First-principles data

Measurements on SiP2O7 (AIII, monoclinic, P21/c) find a density of 3.046 g/cm³ (single crystal, X-ray density, X-ray diffraction).
Task: estimate the r2SCAN result for SiP2O7 (P63/m).
Answer: density 2.89 g cm⁻³, energy relative to competing phases 6 meV/atom and atomization energy per atom 5.63 eV/atom

Task: estimate the r2SCAN result for BaScO3 (Pm-3m).
Answer: density 5.25 g cm⁻³, energy relative to competing phases 101 meV/atom, atomization energy per atom 5.96 eV/atom and N(EF) 0.69 per eV per atom